DFT results

ThNiGe (P63/mmc) | r²SCAN | shear modulus 43 GPa | Young's modulus 115 GPa
monoclinic CaY$_5$RuIr$_3$Ge$_2$Si$_4$ (Cm) | r²SCAN | shear modulus 73 GPa | Young's modulus 179 GPa
monoclinic Fe$_3$Co$_2$As$_4$ (Cm) | r²SCAN | shear modulus 34 GPa | Young's modulus 90 GPa
LuHf2B6 (R-3m) | r²SCAN | shear modulus 236 GPa | Young's modulus 529 GPa
monoclinic Bi$_7$Cu$_8$GeS$_{16}$ (Pm) | r²SCAN | shear modulus 25 GPa | Young's modulus 65 GPa
monoclinic Cs$_2$Na$_2$SnSi$_{11}$As$_{10}$P$_2$ (Pm) | r²SCAN | shear modulus 18 GPa | Young's modulus 45 GPa
cubic Ti$_3$W (Fm$\bar{3}$m) | r²SCAN | shear modulus 17 GPa | Young's modulus 49 GPa
Rb4Li4Cu2Ga2Se5S3 (C2) | r²SCAN | shear modulus 16 GPa | Young's modulus 40 GPa